Rb2PaMoO6 in I4/mmm, tetragonal; r²SCAN shifted to the HSE06 gap; refractive index at long wavelengths 2.23; electronic permittivity 4.97; refractive index at 589 nm 2.42; birefringence at long wavelengths 0.045; birefringence at 589 nm 0.190; onset of direct absorption at 1 per μm 2.05 eV
CdBrF in P21/m, monoclinic; r²SCAN+rVV10 shifted to the HSE06 gap; refractive index at long wavelengths 1.81; electronic permittivity 3.29; refractive index at 589 nm 1.85; birefringence at long wavelengths 0.052; birefringence at 589 nm 0.061; Abbe number 29